Computed values

* unsupported (211) nanosheet comprising 5 cationic layers of antipolar Pbca-Hf0.5Zr0.5O2, indices on the 10.0×5.2×5.1 Å cell, Hf/Zr in alternate planes, in-plane lattice optimized, area normalization to the as-cut cell, no passivation: r2SCAN+rVV10 (remark: not checked against measurements) minimum principal in-plane strain vs. the bulk lattice (tensile > 0) -1.33 %, ε1, the larger in-plane principal strain relative to bulk (tensile positive) -1.17 %, energy released on relaxing the in-plane lattice parameters 13.4 meV per cation